Relaxed structures from a DFT study of Ga on Hf's site near the interface of amorphous HfO2 on amorphous In3GaZn2O8

They can include metastable forms and reference structures, such as a clean host or a free molecule. Learned potentials proposed many of the starting structures, and made any amorphous part.

A periodic cell (Ga21Hf79In60O320Zn40, charge -1), relaxed in HSE06:
520
Lattice="11 11 0 -11 11 0 0 0 26.6804" pbc="T T T"
O 4.361 5.812 0.332
In 1.728 9.247 0.271
O 4.345 16.79 0.329
In 1.709 20.251 0.268
O -5.925 11.027 0.51
O 5.019 11.066 0.543
Ga 0.856 4.085 0.745
O -7.529 8.294 0.712
O 3.482 8.299 0.723
Ga 0.814 15.095 0.744
O -0.478 5.399 0.919
In -1.358 12.864 0.939
In -1.337 1.826 0.951
O -0.479 16.438 0.967
O 0.413 7.792 1.125
Zn -5.896 12.874 1.082
Zn 5.06 12.913 1.12
O 0.377 18.838 1.149
O -3.961 5.315 1.425
Zn -4.092 7.397 1.402
Zn 6.906 7.373 1.374
O -3.923 16.299 1.369
O -3.558 9.708 1.457
O 7.42 9.698 1.456
O -2.142 7.364 1.575
O -2.155 18.381 1.63
In -1.387 9.419 1.783
In -1.389 20.409 1.795
O 0.622 2.599 1.911
In -6.133 9.524 1.942
In 4.881 9.527 1.941
O 0.698 10.227 1.896
In -9.067 11.957 1.901
In 1.909 11.956 1.906
O 0.61 13.608 1.923
O 0.707 21.254 1.903
O 1.953 5.079 1.963
O 1.941 16.086 1.962
In 3.664 6.552 2.105
In 3.653 17.543 2.103
In -2.095 5.279 2.348
Zn -3.77 11.433 2.315
Zn 7.216 11.44 2.274
Zn -5.093 15.14 2.301
Ga 0.739 6.466 2.403
O -7.415 13.162 2.417
O 3.558 13.169 2.442
In -2.103 16.29 2.377
Ga 0.719 17.477 2.402
O -1.754 11.44 2.472
O 9.235 11.426 2.482
O -4.548 13.295 2.507
O 6.454 13.309 2.513
Zn 5.94 15.154 2.451
O -5.616 7.634 2.749
O 5.398 7.631 2.748
O -1.812 3.22 2.774
O -1.824 14.231 2.787
O -7.873 10.418 2.908
O 3.115 10.417 2.908
Zn 3.045 3.83 3.258
O 2.118 7.372 3.272
Zn 3.01 14.839 3.258
O 2.112 18.379 3.262
O 4.631 5.039 3.401
O 4.602 16.054 3.445
O -5.23 10.711 3.545
O 5.77 10.724 3.543
O -0.503 5.984 3.657
In 1.527 9.27 3.681
O -0.5 16.994 3.684
In 1.528 20.276 3.68
Zn 4.197 11.845 3.841
Zn -6.787 11.855 3.838
O -0.758 9.117 3.879
O -0.743 20.126 3.891
In 0.014 3.365 4.001
Zn 7.776 13.449 3.969
Zn -3.249 13.474 3.967
In 0.004 14.363 4.004
O -3.105 5.637 4.237
O 0.647 1.304 4.329
O 0.648 12.297 4.323
O -3.108 16.643 4.253
In -1.072 11.138 4.513
In 9.933 11.137 4.522
In 5.773 6.574 4.641
O 1.865 4.006 4.743
In -5.244 6.592 4.657
In -1.777 7.404 4.655
In -1.775 18.416 4.66
O 1.85 15.002 4.759
O -3.735 8.107 4.87
O 7.267 8.108 4.882
O -3.007 11.693 4.936
O 8 11.691 4.947
In -4.382 9.947 5.319
In 6.615 9.949 5.313
O -7.543 12.311 5.501
O 3.453 12.313 5.505
O -1.194 3.69 5.639
O -1.197 14.689 5.648
O 3.823 6.905 5.661
O -9.17 9.316 5.735
O 1.828 9.302 5.734
O -3.933 14.107 5.692
O 7.067 14.106 5.683
O 3.815 17.915 5.67
Ga -2.908 4.665 5.849
Ga -2.908 15.666 5.859
In 2.598 5.264 6.215
In 2.593 16.267 6.217
O -4.687 5.526 6.347
O -6.274 9.71 6.322
O 4.722 9.71 6.315
In -9.485 12.103 6.258
In 1.512 12.108 6.255
O -4.692 16.522 6.351
O -1.111 7.906 6.545
Ga -7.67 8.477 6.506
Ga 3.335 8.467 6.498
O -0.373 11.017 6.527
O 10.63 11.017 6.535
O -1.111 18.911 6.553
Ga -6.755 11.406 6.91
Ga 4.242 11.404 6.909
In -3.385 12.43 6.945
In 7.611 12.429 6.949
Zn -5.495 14.603 6.873
Zn 5.505 14.603 6.869
Zn 0.298 9.159 6.966
Zn 0.3 20.16 6.972
O -3.577 10.366 7.201
O 7.414 10.366 7.202
O -5.445 12.575 7.397
O 5.551 12.576 7.395
O 3.828 4.261 7.492
O -2.196 5.297 7.458
O 1.015 5.496 7.481
O 3.832 15.267 7.489
O -2.197 16.298 7.468
O 1.015 16.498 7.489
In -0.432 3.958 7.663
In -0.432 14.96 7.666
O 0.839 2.234 7.921
Ga -1.858 7.03 7.936
O -8.274 11.277 7.913
O 2.723 11.276 7.912
O 0.838 13.234 7.921
Ga -1.859 18.033 7.941
O -1.932 2.301 8.068
O -1.932 13.3 8.07
Zn -4.641 6.051 8.168
O 2.805 8.1 8.231
Zn -4.644 17.053 8.169
O 2.8 19.105 8.236
In -0.71 11.564 8.565
In 10.29 11.565 8.569
O -3.468 7.548 8.735
O 7.529 7.548 8.739
O -4.673 15.079 8.811
O 6.329 15.08 8.807
O 0.466 9.75 8.858
O 0.466 20.752 8.865
Zn 1.47 6.709 8.971
Zn 1.467 17.711 8.978
In -3.976 9.653 9.083
In 7.023 9.651 9.083
O -0.598 7.005 9.285
O -0.601 18.007 9.291
Zn -5.583 12.318 9.411
Zn 5.416 12.316 9.409
Zn -8.876 12.917 9.358
Zn 2.125 12.914 9.356
In 4.298 4.458 9.539
In -8.394 9.771 9.525
In 2.609 9.768 9.52
In 4.299 15.459 9.536
O -5.987 10.386 9.572
O 5.012 10.384 9.572
In -2.986 3.349 9.746
O -1.973 10.029 9.732
O 9.026 10.03 9.734
O -3.716 12.248 9.729
O 7.283 12.25 9.728
In -2.986 14.349 9.746
O -0.973 4.22 9.789
O -5.739 6.413 9.828
O 5.259 6.412 9.831
O -0.972 15.221 9.791
O -7.022 13.448 9.887
O 3.98 13.449 9.885
O 2.652 5.64 10.244
O 2.655 16.642 10.246
Ga -0.506 8.786 10.251
Ga -0.508 19.787 10.258
O -0.588 1.183 10.521
O -0.584 12.183 10.516
O 1.321 8.022 10.702
O -8.693 11.431 10.74
O 2.311 11.43 10.736
O 1.318 19.02 10.707
Ga -1.21 5.888 10.773
Ga -1.211 16.888 10.778
In -4.005 7.04 10.983
In 6.995 7.041 10.984
In 3.766 7.162 11.142
In 3.769 18.163 11.14
O 1.639 2.947 11.182
O -3.002 5.253 11.164
O -4.363 9.058 11.154
O 6.64 9.061 11.157
O 1.642 13.947 11.181
O -3.002 16.254 11.165
O -1.848 7.646 11.32
In -2.485 11.569 11.25
In 8.509 11.569 11.252
O -1.85 18.646 11.327
O -7.432 9.132 11.527
O 3.57 9.132 11.529
Ga -5.843 10.117 11.535
Ga 5.158 10.117 11.537
In -0.399 3.012 11.583
In -0.397 14.012 11.579
O -2.494 2.694 11.767
Zn -10.252 11.368 11.846
Zn 0.752 11.366 11.84
O -2.492 13.693 11.767
In -7.448 12.906 11.922
In 3.558 12.905 11.918
O 4.035 4.053 12.111
In 2.022 4.765 12.102
O -0.209 9.67 12.075
O 4.037 15.053 12.113
In 2.025 15.766 12.103
O -0.209 20.67 12.081
O -0.136 5.216 12.162
O -5.585 11.872 12.221
O 5.418 11.868 12.225
O -0.132 16.216 12.164
O -5.597 6.735 12.548
O 5.405 6.738 12.549
In 1.309 8.304 12.776
In 1.311 19.304 12.78
Zn -2.969 4.195 12.906
Zn -2.967 15.194 12.906
O -2.945 10.686 13.025
O 8.06 10.691 13.033
O 2.594 6.58 13.148
In -1.89 8.782 13.077
In -1.889 19.782 13.084
O -0.179 1.499 13.158
O -0.172 12.498 13.151
O 2.597 17.582 13.156
Ga 4.964 5.086 13.274
Ga 4.965 16.084 13.278
O -8.388 11.999 13.563
O 2.619 11.995 13.556
O -5.802 9.849 13.67
O 5.204 9.845 13.676
O -0.311 7.474 13.85
O -4.618 15.089 13.808
O 6.381 15.081 13.809
O 1.221 3.917 13.945
O 1.233 14.921 13.947
O -0.309 18.474 13.852
Zn -5.134 8.042 13.984
Zn 5.865 8.036 13.993
O -3.275 7.736 14.104
O 7.727 7.748 14.123
Hf -4.648 11.413 14.212
Hf 6.357 11.405 14.222
Zn -7.632 10.363 14.335
Zn 3.372 10.359 14.33
O -1.815 4.582 14.416
Hf -0.04 5.563 14.366
O -1.81 15.579 14.412
Hf -0.037 16.564 14.369
O 2.235 8.76 14.627
O 2.232 19.761 14.638
Hf 1.185 2.02 14.689
Zn -1.208 11.723 14.699
Zn 9.785 11.723 14.702
Hf 1.195 13.02 14.679
O 4.307 5.301 15.006
O 4.312 16.298 15.012
O -5.796 12.921 15.101
O 5.208 12.915 15.11
Hf 3.121 7 15.343
Hf 3.125 17.997 15.344
O -10.511 10.943 15.398
O 0.492 10.941 15.392
O 8.073 11.45 15.4
O -2.931 11.469 15.379
Zn -2.718 6.716 15.581
O -0.548 13.439 15.646
Zn -2.716 17.719 15.595
O -0.563 2.436 15.662
O -6.114 7.974 15.676
O 4.886 7.972 15.686
O 1.475 5.901 15.802
Hf -5.189 14.907 15.785
Hf 5.814 14.889 15.784
O 1.48 16.908 15.81
O -0.999 5.944 16.247
O -5.134 10.761 16.186
O 5.866 10.759 16.196
O -8.547 13.369 16.235
O 2.468 13.358 16.226
O -0.997 16.946 16.243
O -7.882 10.711 16.292
O 3.122 10.702 16.289
Hf -1.748 3.859 16.442
O -4.053 5.443 16.392
O -3.528 13.817 16.383
O 7.477 13.805 16.4
Hf -1.743 14.849 16.432
O -4.07 16.464 16.399
Hf -9.631 9.736 16.692
Hf 1.37 9.732 16.688
Hf -6.661 12.21 16.853
Hf 4.335 12.197 16.861
O -3.369 7.931 17.073
O 7.642 7.935 17.095
O 2.451 7.825 17.231
Hf -5.196 8.932 17.21
Hf 5.81 8.93 17.217
O 2.465 18.828 17.25
Hf -3.224 11.925 17.309
Hf 7.784 11.915 17.33
O -6.355 14.389 17.343
O 4.643 14.396 17.349
O -0.215 8.287 17.386
O -0.214 19.288 17.401
O 0.143 4.114 17.595
Hf 0.645 6.413 17.632
O 0.153 15.127 17.58
Hf 0.643 17.413 17.641
O -1.55 10.688 17.663
O 9.465 10.687 17.688
Hf 2.028 3.319 17.916
Hf 2.035 14.324 17.898
O -1.752 2.087 18.247
O -2.359 4.665 18.22
O -1.739 13.104 18.176
O -2.357 15.673 18.203
O -5.056 12.274 18.325
O 5.939 12.275 18.336
Hf -3.919 6.021 18.357
O -5.696 7.39 18.44
Hf -1.965 8.811 18.352
Hf -3.906 17.027 18.37
Hf -1.96 19.809 18.379
O 5.31 7.404 18.457
O -6.509 9.896 18.535
O 4.502 9.906 18.534
O -3.789 10.021 18.528
O 7.216 10.03 18.542
O -9.711 10.678 18.481
O 1.284 10.682 18.472
O 2.183 5.193 18.704
O -7.637 12.884 18.684
O 3.361 12.89 18.689
O 2.186 16.189 18.712
O 0.903 2.145 19.132
O 0.906 13.153 19.103
Hf -0.51 0.575 19.238
Hf -0.51 11.581 19.198
O -5.028 15.811 19.314
O 5.982 15.805 19.333
Hf -0.938 3.689 19.438
Hf -7.37 8.153 19.424
Hf 3.647 8.171 19.45
Hf -0.938 14.694 19.413
O -0.301 5.896 19.503
O -2.656 7.19 19.507
Hf -5.751 13.999 19.464
Hf 5.23 13.999 19.461
O -0.303 16.888 19.507
O -2.639 18.187 19.536
O 1.54 7.749 19.774
O 1.522 18.732 19.774
O -0.981 9.491 19.991
Hf -5.106 10.696 20.04
Hf 5.882 10.72 20.042
O -0.977 20.508 20.019
Hf -8.497 11.686 20.106
Hf 2.466 11.729 20.131
O 6.814 13.433 20.524
O -4.175 13.45 20.523
Hf 1.548 5.801 20.639
O -1.184 12.958 20.617
Hf 1.535 16.779 20.643
O -1.161 1.955 20.707
O -2.281 4.504 20.734
O 3.648 6.555 20.663
O -6.479 12.04 20.73
O 4.492 12.055 20.745
O -2.292 15.498 20.714
O 3.632 17.556 20.667
O -8.284 9.726 20.768
O 2.703 9.766 20.772
O -5.94 9.023 20.911
O 5.045 9.043 20.921
O 0.494 4.009 21.032
O -10.357 11.199 21.011
O 0.596 11.212 20.998
O 0.455 15.003 21.037
Hf -1.686 6.346 21.143
Hf 0.703 9.1 21.198
O -6.699 14.696 21.16
O 4.284 14.7 21.157
Hf -1.674 17.305 21.18
Hf 0.713 20.081 21.213
O -3.69 10.619 21.397
O 7.304 10.615 21.394
O -8.689 12.937 21.726
O 2.246 12.951 21.759
O 0.116 6.992 21.879
O 0.122 17.979 21.892
Hf -3.458 14.464 22.024
Hf 7.482 14.491 22.003
Hf 0.331 2.16 22.079
O -2.938 7.61 22.11
Hf 0.194 13.159 22.106
O -2.898 18.582 22.144
Hf 4.392 16.502 22.247
Hf 4.423 5.502 22.25
O -4.587 5.215 22.395
O -4.564 16.22 22.397
O 2.267 5.647 22.538
O 2.253 16.634 22.546
Hf -7.106 9.14 22.615
Hf 3.882 9.173 22.628
Hf -2.784 9.522 22.682
Hf 8.215 9.515 22.676
Hf -6.82 13.167 22.661
Hf 4.116 13.168 22.668
O 1.953 8.582 22.837
O -0.767 9.413 22.802
O 1.962 19.543 22.842
O -0.762 20.406 22.813
O -2.132 5.363 23.079
O -6.788 11.041 23.114
O 4.199 11.069 23.142
O -2.101 13.352 23.082
O -2.096 16.28 23.147
O -2.107 2.624 23.28
O -6.208 7.373 23.277
O 4.739 7.394 23.281
O -4.803 13.385 23.276
O 6.186 13.375 23.267
O 0.612 0.689 23.724
O 4.046 4.063 23.651
O 0.588 11.696 23.721
O 4.037 15.065 23.65
O 0.433 3.259 23.815
Hf -3.72 6.586 23.808
Hf 1.368 6.87 23.829
O 0.34 14.278 23.821
Hf -3.675 17.553 23.824
Hf 1.313 17.84 23.839
O 7.254 8.662 24.248
O 8.624 10.917 24.247
O -3.725 8.637 24.272
O -2.376 10.854 24.295
Ga -1.155 15.254 24.538
Hf -1.273 4.223 24.554
Hf -3.373 12.727 24.61
O -7.76 12.836 24.567
O 3.193 12.857 24.579
Hf -0.464 10.253 24.698
Hf 7.537 12.713 24.675
Hf -0.477 21.258 24.697
O -7.232 9.213 24.842
O -0.054 5.92 24.908
O 3.745 9.235 24.861
O -4.833 11.225 24.922
O -0.128 16.893 24.933
O -5.229 5.822 25.01
O 5.758 5.811 24.989
O 6.139 11.212 24.96
O 2.817 6.321 25.064
O 2.803 17.318 25.052
Hf -6.837 11.128 25.249
Hf 1.126 12.956 25.245
O -2.832 14.602 25.246
O 0.59 19.499 25.245
Hf 1.196 1.918 25.253
O 0.601 8.511 25.251
Hf 4.122 11.154 25.284
O -2.952 3.518 25.486
O -2.565 6.252 25.485
Hf 3.906 4.365 25.624
Hf -6.502 7.404 25.59
Hf 4.505 7.414 25.576
Hf 3.842 15.35 25.616
O -2.681 17.454 25.583
Hf -3.689 9.934 26.064
Hf 7.315 9.901 26.062
O -0.123 0.591 26.193
O -0.381 3.137 26.207
O -1.683 9.157 26.231
O -0.158 11.606 26.185
O -0.402 14.181 26.217
Zn -4.075 15.702 26.216
O -1.681 20.188 26.229
O 2.2 3.526 26.28
Zn -4.239 4.687 26.307
O 2.166 14.526 26.292
Hf -0.957 7.122 26.367
O 5.27 14.207 26.409
Hf -0.984 18.108 26.378
O -8.596 11.296 26.495
O 2.368 11.297 26.509
O -5.662 14.254 26.456
O -4.956 8.334 26.563
O 6.029 8.347 26.565
O -3.027 12.034 26.598
O 7.974 11.983 26.625
